DFT results

C10Si10Ta40W40 glass was studied in r2SCAN (remark: a learned potential made the glass), where its KG electrical resistivity at room temperature equals 176 μΩ cm.
Zr63Ta37 glass was studied in r2SCAN (remark: a learned potential made the glass; some cells are partly ordered), where its KG electrical resistivity at room temperature equals 135 μΩ cm.
Within r2SCAN, Cu30Hf70 glass (remark: a learned potential made the glass) is found to have a KG electrical resistivity at room temperature of 182 μΩ cm.
amorphous Zr65Ni35 was studied in r2SCAN (remark: a learned potential made the glass), where its KG electrical resistivity at room temperature equals 164 μΩ cm.